Computed values

1. bare Cu(111), adsorbed product of the step Et* → CH2=CH2* + H* (earlier: Et is adsorbed alone), coverage 1.14 per nm²: r²SCAN on r²SCAN+rVV10 geometries (remark: the product may have lower forms) work function of the adsorbate-covered surface 4.22 eV
2. pristine platinum (111) substrate, adsorbed product of the step Hf(NMe2)4 → Hf(NMe2)3* + NMe2*, surface concentration Γ = 0.94 nm⁻²: r²SCAN on r²SCAN+rVV10 geometries (remark: the program warned about the relaxation's electronic state; the product may have lower forms) work function of the adsorbate-covered surface 3.80 eV
3. Ir(111) with one fcc-bound O atom per four top-layer Ir atoms (2×2 periodicity), reacted SiMe2Cl2 (split into C2H6ClSi (on Ir and O) and Cl (on Ir)), surface concentration Γ = 0.98 nm⁻²: r²SCAN on r²SCAN+rVV10 geometries (remark: other products may be lower) work function of the adsorbate-covered surface 4.90 eV
4. TiN(100) (clean surface), adsorbed product of the step W(CO)6 → W(CO)5* + CO*, surface concentration Γ = 0.86 nm⁻²: r²SCAN on r²SCAN+rVV10 geometries (remark: the program warned about the relaxation's electronic state; the product may have lower forms) work function of the adsorbate-covered surface 4.57 eV
5. pristine rhodium (111) substrate, adsorbed product of the step Co(C5H5)(CO)* → Co(C5H5)* + CO* (earlier: CoCp(CO)2 dissociates at its bond to CO), surface concentration Γ = 1.01 nm⁻²: r²SCAN on r²SCAN+rVV10 geometries (remark: may be in another magnetic state; the product may have lower forms) work function of the adsorbate-covered surface 4.96 eV
6. bare W(110), intact adsorbed HBr, coverage 0.88 per nm²: r²SCAN on r²SCAN+rVV10 geometries (remark: at best metastable, as a reacted form is lower) work function of the adsorbate-covered surface 4.34 eV